Computed values

rev-vdW-DF2 gives MoOCl₄ adsorbed on the Si-terminated (10-11) surface of hexagonal MoSi₂ a smallest bond length between Mo of the adsorbate and Si of the surface of 2.52 angstrom, a minimum Mo(ads)-Mo(surf) bond distance of 2.97 angstrom, a smallest bond length between Cl of the adsorbate and Si of the surface of 2.18 angstrom, a smallest bond length between O of the adsorbate and Si of the surface of 1.72 angstrom, a smallest bond length between O of the adsorbate and Mo of the surface of 2.13 angstrom and a largest Mo-Cl bond length inside the adsorbate of 2.64 angstrom.